DFT results

interstitial H near the interface of amorphous HfO2 on amorphous InGaZn4O7, 4.7 Å into the amorphous HfO2 from interface 1, bonded to 1 O at charge +1, bonded to 3 Hf at charge -1 / DFT-HSE06 (remark: one site in one model; shallow levels aren't counted) / most stable charge state over the full E$_F$ range of the a-InGaZn$_4$O$_7$ bandgap: 1 e
Ti-on-Zn substitutional defect near the amorphous Al$_2$O$_3$/amorphous InGaZn$_4$O$_7$ heterointerface, in the amorphous InGaZn$_4$O$_7$, 2.3 Å away from interface 1 / DFT-HSE06 (remark: one site in one model; shallow levels aren't counted) / most stable charge state over the full E$_F$ range of the a-InGaZn$_4$O$_7$ bandgap: 2 e